{"formula": "Si on C's site near the interface of SiO2 on the polar faces of 4H-SiC (model 3)", "case": "5.8 Å into the 4H-SiC from interface 2, the C face, (000-1), of 4H-SiC against SiO2, at a site bonded to 4 Si", "xc": "HSE06", "remark": "one site in one model", "net spin moment, q = +1 [μB]": 1, "nearest-neighbour distance of the Si atom (Si–Si), q = +1 [Å]": 2.158, "net atomic charge on the Si atom from IAO population analysis, charge state +1 [e]": -0.10, "highest Hirshfeld atomic spin density, on Si, q = +1 [μB]": 0.23}